{"compound": "monoclinic Al4AsP2Sb", "space_group": "No. 8", "method": "RPBE+D3(BJ)", "remark": "doubtful: it includes the strain energy of another functional's geometry", "energy of mixing from Al4As3Sb and Al4P3Sb in the Cm structure [meV/atom]": -2.671}